Simulation summary

crystal & case & method & remark & ΔE, separated reactants → adsorbed products [eV] \\
\hline
bare Ru(0001) & reaction MoO2Cl2 → MoOCl2* + O* at a full inhibitor layer of bis(dimethylamino)dimethylsilane (bound by SiMe2(NMe2)2 → SiC6H17N2* + ½ H2; 1.9 per nm²), 1.57 nm² cell & optB88-vdW//r2SCAN+rVV10 & not checked against measurements; the inhibitors move aside, over an unknown barrier & -1.93 \\